Computed values

1. CdYAsSe (P3m1, no. 156): r²SCAN electronic permittivity by r2SCAN 9.11
2. indium gallium antimonide InGa₆Sb₂₉ (P3m1, no. 156): r²SCAN+rVV10 net moment 0.00 μB/atom
3. Al₃LiNa₆Ge₂O₁₂ (Pc, no. 7): r²SCAN net moment 0.00 μB/atom
4. In₄Se₅S (I4̄m2, no. 119): r²SCAN bulk modulus 47 GPa
5. Ta-Rh-Ga compound TaRh₆Ga₅ (Cmmm, no. 65): r²SCAN energy of formation -0.68 eV/atom
6. W2NiPt3 (C2/m): r²SCAN density 19.14 g/cm³, energy above competing phases 126 meV/atom, cohesive energy 6.43 eV/atom, states at Fermi level 0.72 per eV per atom
7. cesium strontium germanide CsSr₃Ge₄ (Pmmn, no. 59), (001)-oriented surface: r²SCAN surface energy 0.06 J/m2
8. lithium magnesium indium fluoride LiMgInF₆ (P321, no. 150): r²SCAN bulk modulus 74 GPa